According to HSE06+D3, Sm(OH)2Br (P21/m) has a volume of 12.6 Å³/atom.

At the r2SCAN level, monoclinic Ag$_2$CdSiTeS$_3$ (Cm) shows a volume of 24.2 Å³/atom.

According to r2SCAN, cubic AgCdSb (F$\bar{4}$3m) has a volume of 24.2 Å³/atom.

At the r2SCAN+rVV10 level, monoclinic AgInTeSe (Cc) shows a volume of 30.4 Å³/atom.